clean Si(001)-(2×1) surface, band of the Si-H stretch of SiH bonded to two Cl and Ge (one mode per cell) at the reacting site after the step SiH2Cl2(g) → SiHCl2* + H* (at the two atoms of one dimer (bare Ge and bare Ge)), cell area 2.4 nm² / GGA-PBEsol (remark: not checked against measurements; the product may have lower forms) / infrared intensity (per cell, field normal to the surface): 0.2 km/mol
α-cristobalite SiO<sub>2</sub>(101) surface with 4.9 single silanol groups per nm², band of the skeletal bend at CH bonded to two C (mixed with the C-C stretch of CH bonded to two C; skeletal bend at C bonded to two C and Si; the higher in wavenumber of 2 such; one mode per cell) at the reacting site after the step O-H* + SiPh(OMe)3 → O-SiPh(OMe)2* + MeOH, cell area 1.6 nm² / GGA-PBEsol (remark: not checked against measurements; the product may have lower forms) / infrared intensity (per cell, field normal to the surface): 0.2 km/mol